According to PBEsol, cubic Co4IrSc (F-43m) has a total magnetic moment per atom of 1.1 Bohr magnetons per atom.
At the r2SCAN level, In4AlAs5 (R3m) shows a calculated smallest direct gap of 0.416 eV.
At the r2SCAN level, trigonal HgMg3STe3 (P3m1) shows a calculated bandgap of 1.0 eV.
According to r2SCAN, YScO3 (P63/mmc) has a total (electronic + ionic) dielectric constant of 20. In the lab, YScO3 (amorphous) shows a static permittivity of 17 (film).